DFT results

compound & case & functional & dissolution energy of rhodium [eV] & dissolution energy of rhodium at saturation [eV] & ΔV$_{rel}$(Rh) [Å3] & binding energy E$_b$ of the Rh–vacancy pair [eV] \\
\hline
Ti3P-type SiTa$_3$ & isolated Rh solute atom & r2SCAN meta-GGA & -0.19 & 1.07 & 3.2 & 0.19 \\